Calculated properties

Formula, Space group, Functional, Remark, Result
monoclinic Li2HgSiS3Se, Cc, r²SCAN, doubtful, harmonic mean of the directional hole effective masses 0.811 m0
NiAl2Cu5, Pmmm, PET-OMat-S (machine-learned potential), without LO-TO splitting, top zone-centre optical mode 316 cm^-1